First-principles data

TiAuAl (No. 194) was studied in r²SCAN, from the optical spectrum, where its intraband plasma frequency equals 2.86 eV.

Tc2AlSi2 (No. 139) was studied in DFT (PBEsol), where its mass per unit volume equals 7.06 g/cm3 and its density of states at the Fermi level equals 0.83 per eV per atom.

Within DFT (PBEsol), ZnIn2Te4 (I-4) is found to have a formation energy of -0.32 eV/atom.

Within r²SCAN+rVV10, SnO (No. 31) is found to have a low-frequency dielectric constant of 11.6. In experiments on SnO (tP4, P4/nmm), the static permittivity is 9.72.

Li4MgN2 (No. 141) was studied in r2SCAN meta-GGA, where its pure quadrupole resonance frequency of ⁷Li equals 0.379 MHz and its ⁷Li quadrupolar coupling constant equals 0.758 MHz.

Within anisotropic Eliashberg theory in r²SCAN, LiAlB4 (P6/mmm) is found to have a superconducting transition temperature from anisotropic Eliashberg theory with the r2SCAN functional of 23.8 K.

Within r2SCAN meta-GGA, La2AgSBr5 (No. 6) is found to have a formation energy of -1.91 eV/atom.

Within r2SCAN meta-GGA, wurtsalt ZnZrN2 (No. 156) (temperature: 300, carriers: holes, doping: 19) is found to have a valence-band deformation potential of 1.1 eV, an ε∞ (AMSET input) of 7.9, an εs (AMSET input) of 36.6, an effective polar optical phonon energy of 75 meV and a longitudinal modulus used as AMSET input of 311 GPa.

Within r²SCAN+rVV10, CsSbS2 (C2/c) is found to have a formation energy of -0.87 eV/atom.

CuInZrO4 (No. 160) was studied in r2SCAN meta-GGA, where its magnetic moment equals 0.00 μB per atom.

LaRh2Si2N (No. 139) was studied in PBEsol with the coupling to phonons, where its γ equals 7.93 mJ/(mol K²).

Ca3MgSi2 (No. 26) was studied in r²SCAN+rVV10, where its m*_DOS,e equals 1.12 m0, its smallest principal value of the conduction-band effective mass tensor equals 0.29 m0, its heaviest principal electron mass equals 2.93 m0, its vertical energy gap from the conduction band edge to the next band up equals 0.68 eV, its DOS effective mass md* for holes equals 0.54 m0 and its hole effective mass in the lightest direction equals 0.17 m0.

ScZrCuZn (No. 216) was studied in r2SCAN meta-GGA, where its formation energy equals -0.24 eV/atom.

Within HSE06 hybrid DFT, TlCu3Se2 (C2/m) is found to have a theoretical min. direct gap of 0.92 eV.

CdP2 (Pna21) was studied in r²SCAN+rVV10 with independent particles and HSE06's gap, at 589 nm, where its double refraction at 589 nm (if that is longer than the direct-gap wavelength) equals 0.111 and its n at 589 nm (for ħω < direct Eg) equals 3.26.

Sr3SnTe4 (No. 139) was studied in r2SCAN meta-GGA, where its theoretical min. direct gap equals 1.21 eV.

Within r2SCAN meta-GGA, Sr4CoTaO8 (Cmmm) (remark: without LO-TO splitting) is found to have a highest-frequency Γ mode without LO–TO splitting of 860 cm^-1.

TlSbSe2 (No. 160) was studied in r²SCAN with spin-orbit coupling, where its Rashba parameter at the VBM (r2SCAN) equals 1.13 eV Å and its valley splitting energy at the top of the valence band with the r2SCAN meta-GGA equals 0.000 meV.

Within a switching path (energies and Berry phases in r²SCAN+rVV10), Ag3GeS3Cl (P21) is found to have a theoretical polarization switching field of 31.4 MV/cm.

Within r²SCAN+rVV10 with independent particles and HSE06's gap, at 589 nm, SeBr2Cl2 (I-42m) is found to have a double refraction at 589 nm (if that is longer than the direct-gap wavelength) of 0.206 and a n at 589 nm (for ħω < direct Eg) of 2.50.

TaPt (No. 123) was studied in DFT (PBEsol), where its ρ(300 K) equals 10.1 μΩ cm.

Y3Au2 (No. 127) was studied in DFT (PBEsol), where its theoretical band-gap energy equals 0.00 eV.

CaOsB (No. 129) was studied in anisotropic Eliashberg theory in PBEsol, where its superconducting critical temperature Tc (anisotropic Migdal–Eliashberg) equals 0.6 K.

Within r2SCAN meta-GGA, K2Nb2Si3O12 (No. 174) is found to have a mass per unit volume of 2.95 g/cm3, an E_compound − E_competing phases of 101 meV atom⁻¹ and a cohesive energy of 6.12 eV/atom.

LaCoSi2 (No. 63) was studied in anisotropic Eliashberg theory in PBEsol, where its superconducting critical temperature Tc (anisotropic Migdal–Eliashberg) equals 1.8 K.

Be10P2Se7 (No. 119) was studied in r²SCAN+rVV10, where its mass per unit volume equals 3.86 g/cm3, its E_compound − E_competing phases equals 4 meV atom⁻¹ and its cohesive energy equals 4.19 eV/atom.

Within r2SCAN meta-GGA, Rb2Be2Si2O7 (No. 34) is found to have a theoretical band-gap energy of 5.10 eV.

ordered W0.5Mo0.5O3 (No. 7) was studied in r2SCAN meta-GGA, where its optical permittivity ε_opt equals 5.50.

Within r²SCAN+rVV10, PbGeSe2 (No. 166) is found to have a volume of 25.3 Å³ per atom.

Within r2SCAN meta-GGA, La2Hf3O9 (No. 51) is found to have a magnetic moment of 0.00 μB per atom.

Within r²SCAN+rVV10, BeB2CN4 (No. 8) is found to have a hole effective mass in the heaviest direction of 3.34 m0, an energy separation to the next band at the valence band maximum of 0.97 eV, a smallest vertical gap to the next band up among states near the conduction band edge of 0.84 eV and a minimum direct VB1–VB2 splitting near the VBM of 0.48 eV.

NaAs4O6Br (No. 12) was studied in r²SCAN+rVV10, where its formation energy equals -1.38 eV/atom.